Calculated properties

NaCl-type SrO–BaO superlattice with (110) orientation, 3 and 1 cation planes in turn, stress-free, space group Pmmm, pseudocubic axes a ≤ b, single domain at 0 K and fixed strain by LDA (remark: not checked against measurements) -> ⟨εs⟩ 39.0, out-of-plane εs 28.3, static dielectric constant ε0 in the a direction 43.1, b-axis static k value 43.1, static dielectric tensor component εcc 30.9
Sn-doped m-Hf₀.₅Zr₀.₅O₂ (P21/c), 18.8 cat% Sn, zero stress, one Hf₁₃Zr₁₃Sn₆O₆₄ special quasirandom structure (SQS) by r2SCAN -> mean static relative permittivity at constant strain 19.2, smallest principal component of the clamped static dielectric tensor 15.2, median principal value of the static relative permittivity tensor, constant strain 19.6, highest principal component of the static clamped-strain permittivity 22.9
perovskite-structured SrZrO₃, pseudomorphic (001) layer, in-plane strain εxx = εyy = -3%, P21/m, pseudocubic axes b ≥ a, one domain, constant-strain conditions at 0 K by LDA (remark: not checked against measurements) -> ⟨εs⟩ 34.1, total (electronic + ionic) out-of-plane dielectric constant 48.9, static dielectric constant ε0 in the a direction 24.8, b-axis static k value 28.5, static dielectric tensor component εcc 49.0
P42/nmc-phase Hf₀.₅Zr₀.₅O₂ with 6.25% Sc cation substitution, charge-compensated by vacancies on 1.56% of O sites, plus uncompensated vacancies on another 1.56% of O sites, zero stress, one Hf₁₅Zr₁₅Sc₂O₆₂ special quasirandom structure (SQS) by r2SCAN (remark: the same calculation in r2SCAN+rVV10 missed its lab check; the tetragonal cell is distorted, and is tetragonal only on average; linear only in small fields) -> mean static relative permittivity at constant strain 45.2, smallest principal component of the clamped static dielectric tensor 19.8, median principal value of the static relative permittivity tensor, constant strain 49.9, highest principal component of the static clamped-strain permittivity 66.0
tetragonal (P42/nmc) ZrO₂:Ba with Ba at a cation-site fraction of 3.12% and compensating V_O at an O-site fraction of 1.56%, epitaxial constraint: polar phase (111), biaxial strain +1%, orientation of lowest energy for this phase, 1 SQS, Zr₃₁BaO₆₃ by r2SCAN+rVV10 (remark: this method missed its lab check; the tetragonal cell is distorted, and is tetragonal only on average) -> mean static relative permittivity at constant strain 33.0, static κ normal to the film at fixed strain, fourfold axis about 55° off the film normal 30.5, smallest principal component of the clamped static dielectric tensor 22.8, median principal value of the static relative permittivity tensor, constant strain 34.5, highest principal component of the static clamped-strain permittivity 41.8
tetragonal (P42/nmc) ZrO2 with Al on 6.25% of the cation sites, Si on 3.12% of the cation sites and compensating vacancies on 1.56% of the O sites, stress-free, one quasi-random Zr29Al2SiO63 cell by PBEsol (remark: the same calculation in r2SCAN+rVV10 missed its lab check; the cell is held, and may deform if free) -> mean static relative permittivity at constant strain 36.8, smallest principal component of the clamped static dielectric tensor 23.1, median principal value of the static relative permittivity tensor, constant strain 38.9, highest principal component of the static clamped-strain permittivity 48.4
tetragonal P42/nmc HfO₂ co-doped with Ta on 3.12% of cation sites and N on 1.56% of anion sites, zero stress, one Hf₃₁TaO₆₃N special quasirandom structure (SQS) by PBEsol (remark: the same calculation in r2SCAN+rVV10 missed its lab check; the tetragonal cell is distorted, and is tetragonal only on average; the cell is held, and may deform if free; functionals disagree widely) -> mean static relative permittivity at constant strain 29.3, smallest principal component of the clamped static dielectric tensor 18.7, median principal value of the static relative permittivity tensor, constant strain 27.7, highest principal component of the static clamped-strain permittivity 41.4
monoclinic P21/c Hf₀.₅Zr₀.₅O₂ co-doped with Gd (12.5%) and Nb (12.5%) on the cation sublattice, zero stress, one Hf₁₂Zr₁₂Gd₄Nb₄O₆₄ special quasirandom structure (SQS) by LDA -> mean static relative permittivity at constant strain 20.2, smallest principal component of the clamped static dielectric tensor 16.1, median principal value of the static relative permittivity tensor, constant strain 21.2, highest principal component of the static clamped-strain permittivity 23.4
Ti-doped tetragonal HfO₂ (P42/nmc) with 3.12% of the cation sites substituted, zero stress, one Hf₃₁TiO₆₄ special quasirandom structure (SQS) by r2SCAN+rVV10 (remark: this method missed its lab check; functionals disagree widely) -> mean static relative permittivity at constant strain 74.5, smallest principal component of the clamped static dielectric tensor 17.2, median principal value of the static relative permittivity tensor, constant strain 101.5, highest principal component of the static clamped-strain permittivity 104.8
P21/c HfO₂ with 3.12% of the cations replaced by Sr, charge-balanced by O vacancies at 1.56% site concentration, epitaxial constraint: polar phase (001), biaxial strain -3%, orientation of lowest energy for this phase, 1 SQS, Hf₃₁SrO₆₃ by PBEsol (remark: not checked against measurements) -> mean static relative permittivity at constant strain 17.4, static εzz at fixed strain, z along the film normal, the long axis along z and the twofold axis normal to z 15.2, ε∞ (mean) 4.97, smallest principal component of the clamped static dielectric tensor 14.8, median principal value of the static relative permittivity tensor, constant strain 18.2, highest principal component of the static clamped-strain permittivity 19.1
monoclinic (P21/c) ZrO₂ with Y on 6.25% of cation sites and F on 3.12% of anion sites, zero stress, one Zr₃₀Y₂O₆₂F₂ special quasirandom structure (SQS) by r2SCAN -> mean static relative permittivity at constant strain 19.7, smallest principal component of the clamped static dielectric tensor 16.4, median principal value of the static relative permittivity tensor, constant strain 20.7, highest principal component of the static clamped-strain permittivity 21.9
Hf₀.₅Zr₀.₅O₂ (polar orthorhombic, No. 29) doped with La and Ta on 3.12% and 3.12% of the cation sites respectively, zero stress, one Hf₁₅Zr₁₅LaTaO₆₄ special quasirandom structure (SQS) by HSE06 -> mean static relative permittivity at constant strain 23.7, static dielectric constant for E ∥ a (long axis), clamped cell 20.3, clamped static relative permittivity along b 25.8, polar-axis (c) static dielectric constant, strain-clamped 24.9
monoclinic P21/c Hf₀.₅Zr₀.₅O₂ co-doped with Al (6.25%) and Ta (6.25%) on the cation sublattice, zero stress, one Hf₁₄Zr₁₄Al₂Ta₂O₆₄ special quasirandom structure (SQS) by PBEsol -> mean static relative permittivity at constant strain 19.8, smallest principal component of the clamped static dielectric tensor 16.4, median principal value of the static relative permittivity tensor, constant strain 20.6, highest principal component of the static clamped-strain permittivity 22.4
monoclinic (P21/c) ZrO2 with Ce on 6.25% of the cation sites, clamped to the polar phase's (001) plane at +2% biaxial strain, in its own lowest orientation, one quasi-random Zr30Ce2O64 cell by r2SCAN (remark: not checked against measurements) -> mean static relative permittivity at constant strain 20.9, clamped out-of-plane static permittivity, with the long and twofold axes both in the film plane 23.5, ε∞ (mean) 4.95, smallest principal component of the clamped static dielectric tensor 17.8, median principal value of the static relative permittivity tensor, constant strain 21.4, highest principal component of the static clamped-strain permittivity 23.5
tetragonal (P42/nmc) Hf₀.₅Zr₀.₅O₂:Ga with Ga at a cation-site fraction of 6.25% and compensating V_O at an O-site fraction of 1.56%, epitaxial constraint: polar phase (001), biaxial strain -2%, orientation of lowest energy for this phase, 1 SQS, Hf₁₅Zr₁₅Ga₂O₆₃ by LDA (remark: the same calculation in r2SCAN+rVV10 missed its lab check) -> mean static relative permittivity at constant strain 40.0, through-thickness static dielectric constant κ at constant strain, for a film with its fourfold axis along the normal 19.4, smallest principal component of the clamped static dielectric tensor 19.4, median principal value of the static relative permittivity tensor, constant strain 43.7, highest principal component of the static clamped-strain permittivity 57.1
P21/c ZrO₂ with 12.5% of the cations replaced by B, charge-balanced by O vacancies at 3.12% site concentration, zero stress, one Zr₂₈B₄O₆₂ special quasirandom structure (SQS) by PBEsol -> mean static relative permittivity at constant strain 18.2, smallest principal component of the clamped static dielectric tensor 15.9, median principal value of the static relative permittivity tensor, constant strain 18.8, highest principal component of the static clamped-strain permittivity 19.9
tetragonal HfO₂ (P42/nmc) with Zr on 25% of cation sites in a layer-by-layer filling of adjacent cation planes normal to the polar phase's c axis, relaxed lattice, Hf₂₄Zr₈O₆₄ simulation cell by r2SCAN (remark: the same calculation in r2SCAN+rVV10 missed its lab check; functionals disagree widely) -> mean static relative permittivity at constant strain 95.4, smallest principal component of the clamped static dielectric tensor 17.2, median principal value of the static relative permittivity tensor, constant strain 129.7, highest principal component of the static clamped-strain permittivity 139.2
6.25% Ce-substituted monoclinic HfO₂, P21/c, with dopant layers occupying successive neighbouring cation planes perpendicular to c of the polar phase, relaxed lattice, Hf₃₀Ce₂O₆₄ simulation cell by r2SCAN+rVV10 -> mean static relative permittivity at constant strain 18.2, smallest principal component of the clamped static dielectric tensor 15.1, median principal value of the static relative permittivity tensor, constant strain 18.9, highest principal component of the static clamped-strain permittivity 20.6
tetragonal (P42/nmc) Hf0.5Zr0.5O2 with Al on 6.25% of the cation sites, Si on 3.12% of the cation sites and compensating vacancies on 1.56% of the O sites, stress-free, one quasi-random Zr15Hf14Al2SiO63 cell by r2SCAN+rVV10 (remark: this method missed its lab check; the tetragonal cell is distorted, and is tetragonal only on average) -> mean static relative permittivity at constant strain 30.6, smallest principal component of the clamped static dielectric tensor 19.3, median principal value of the static relative permittivity tensor, constant strain 33.5, highest principal component of the static clamped-strain permittivity 38.9
perovskite SrTiO₃:Zr (1 Zr_Ti per 4 f.u.), (111) film clamped to the lattice of SrRuO3, space group P1, pseudocubic axes a ≤ b ≤ c, single domain at 0 K and fixed strain by LDA (remark: the same calculation in r2SCAN+rVV10 missed its lab check; a very soft mode makes the permittivity uncertain normal to the film; functionals disagree over twofold along one direction; for one orientation of the dopants; the cell is polar, so this may be a frozen ferroelectric's response; omits the quantum motion that keeps real SrTiO3 non-polar) -> ⟨εs⟩ 207, total (electronic + ionic) out-of-plane dielectric constant 248, static dielectric constant ε0 in the a direction 348, b-axis static k value 210, static dielectric tensor component εcc 62.5
monoclinic (P21/c) HfO2 with Mg on 3.12% of the cation sites and compensating vacancies on 1.56% of the O sites, clamped to the polar phase's (111) plane at -1% biaxial strain, in its own lowest orientation, one quasi-random Hf31MgO63 cell by r2SCAN+rVV10 (remark: not checked against measurements; the monoclinic phase is strongly distorted) -> mean static relative permittivity at constant strain 21.7, static relative permittivity perpendicular to the film, strain fixed, long axis ~55° and twofold axis ~55° from the normal, normal in its acute angle 19.5, ε∞ (mean) 4.50, smallest principal component of the clamped static dielectric tensor 14.8, median principal value of the static relative permittivity tensor, constant strain 20.5, highest principal component of the static clamped-strain permittivity 29.7
ZrO₂:Y,Ti (P21/c monoclinic), Y on 6.25% and Ti on 3.12% of cation sites, compensating vacancies on 1.56% of O sites, zero stress, one Zr₂₉Y₂TiO₆₃ special quasirandom structure (SQS) by LDA -> mean static relative permittivity at constant strain 19.4, smallest principal component of the clamped static dielectric tensor 16.5, median principal value of the static relative permittivity tensor, constant strain 19.9, highest principal component of the static clamped-strain permittivity 21.7
tetragonal (P42/nmc) HfO2 with N on 6.25% of the anion sites and compensating vacancies on 3.12% of the O sites, stress-free, Hf32O58N4 cell by PBEsol (remark: the same calculation in r2SCAN+rVV10 missed its lab check; the tetragonal cell is distorted, and is tetragonal only on average) -> mean static relative permittivity at constant strain 36.7, smallest principal component of the clamped static dielectric tensor 22.4, median principal value of the static relative permittivity tensor, constant strain 36.9, highest principal component of the static clamped-strain permittivity 50.7
tetragonal (P42/nmc) HfO2 with Y on 6.25% of the cation sites, Sc on 6.25% of the cation sites and compensating vacancies on 3.12% of the O sites, stress-free, one quasi-random Hf28Y2Sc2O62 cell by PBEsol (remark: the same calculation in r2SCAN+rVV10 missed its lab check; the tetragonal cell is distorted, and is tetragonal only on average) -> mean static relative permittivity at constant strain 27.5, smallest principal component of the clamped static dielectric tensor 23.2, median principal value of the static relative permittivity tensor, constant strain 28.2, highest principal component of the static clamped-strain permittivity 31.0
tetragonal P42/nmc HfO₂ co-doped with Gd on 6.25% of cation sites and F on 3.12% of anion sites, zero stress, one Hf₃₀Gd₂O₆₂F₂ special quasirandom structure (SQS) by LDA (remark: the same calculation in r2SCAN+rVV10 missed its lab check; the tetragonal cell is distorted, and is tetragonal only on average) -> mean static relative permittivity at constant strain 42.1, smallest principal component of the clamped static dielectric tensor 20.3, median principal value of the static relative permittivity tensor, constant strain 49.0, highest principal component of the static clamped-strain permittivity 57.1
rutile-phase TiO₂ containing 1 Al and 1 Ta in place of Ti atoms per 8 formula units, lowest-energy configuration found, (110) film coherently strained to MoO₂, space group Cm, ideal rutile axes with a ≤ b, single domain at 0 K and constant strain by r2SCAN+rVV10 with PBEsol's Born charges and ε∞ (remark: this method missed its lab check; for one orientation of the dopants; the cell is polar, so this may be a frozen ferroelectric's response; undoped rutile TiO2 comes out much too soft) -> ⟨εs⟩ 59.7, total (electronic + ionic) out-of-plane dielectric constant 79.3, static dielectric constant ε0 in the a direction 58.9, b-axis static k value 58.9, static dielectric tensor component εcc 61.4
tetragonal (P42/nmc) HfO₂:Sm with Sm at a cation-site fraction of 18.8% and compensating V_O at an O-site fraction of 4.69%, zero stress, one Hf₂₆Sm₆O₆₁ special quasirandom structure (SQS) by r2SCAN+rVV10 (remark: this method missed its lab check; the tetragonal cell is distorted, and is tetragonal only on average; the cell is held, and may deform if free; nearer to cubic than to tetragonal) -> mean static relative permittivity at constant strain 36.9, smallest principal component of the clamped static dielectric tensor 25.0, median principal value of the static relative permittivity tensor, constant strain 32.6, highest principal component of the static clamped-strain permittivity 53.1
polar o-HfO₂ with 6.25% of the cations replaced by Si, (001) film, -2% biaxial strain, one Hf₃₀Si₂O₆₄ SQS by r2SCAN+rVV10 (remark: not checked against measurements) -> mean static relative permittivity at constant strain 22.9, εzz^S (static, z along the film normal) 26.9, ε∞ (mean) 4.67, static dielectric constant for E ∥ a (long axis), clamped cell 18.2, clamped static relative permittivity along b 23.6, polar-axis (c) static dielectric constant, strain-clamped 26.9
polar orthorhombic (Pca21) Hf0.5Zr0.5O2 with Al on 6.25% of the cation sites, Ce on 3.12% of the cation sites and compensating vacancies on 1.56% of the O sites, stress-free, one quasi-random Zr15Hf14Al2CeO63 cell by r2SCAN -> mean static relative permittivity at constant strain 24.9, static dielectric constant for E ∥ a (long axis), clamped cell 20.8, clamped static relative permittivity along b 26.7, polar-axis (c) static dielectric constant, strain-clamped 27.4
orthorhombic (oIII, Pca2_1) Hf₀.₅Zr₀.₅O₂ with 3.12% of its oxygen sites left vacant without charge compensation, (111) film, +2% biaxial strain, one Hf₁₆Zr₁₆O₆₂ SQS by r2SCAN+rVV10 (remark: not checked against measurements) -> mean static relative permittivity at constant strain 25.2, εzz^S (static, z along the film normal) 23.6, ε∞ (mean) 5.28, static dielectric constant for E ∥ a (long axis), clamped cell 21.6, clamped static relative permittivity along b 27.2, polar-axis (c) static dielectric constant, strain-clamped 26.7
tetragonal (P42/nmc) HfO₂:Ca with Ca at a cation-site fraction of 3.12% and compensating V_O at an O-site fraction of 1.56%, epitaxial constraint: polar phase (001), biaxial strain -3%, orientation of lowest energy for this phase, 1 SQS, Hf₃₁CaO₆₃ by r2SCAN+rVV10 (remark: this method missed its lab check) -> mean static relative permittivity at constant strain 57.5, through-thickness static dielectric constant κ at constant strain, for a film with its fourfold axis along the normal 18.0, smallest principal component of the clamped static dielectric tensor 17.9, median principal value of the static relative permittivity tensor, constant strain 57.4, highest principal component of the static clamped-strain permittivity 97.3
monoclinic (P21/c) Hf0.5Zr0.5O2 with Ti on 12.5% of the cation sites, clamped to the polar phase's (001) plane at +2% biaxial strain, in its own lowest orientation, one quasi-random Hf14Zr14Ti4O64 cell by r2SCAN (remark: not checked against measurements) -> mean static relative permittivity at constant strain 21.5, clamped out-of-plane static permittivity, with the long and twofold axes both in the film plane 25.2, ε∞ (mean) 4.91, smallest principal component of the clamped static dielectric tensor 16.9, median principal value of the static relative permittivity tensor, constant strain 22.1, highest principal component of the static clamped-strain permittivity 25.5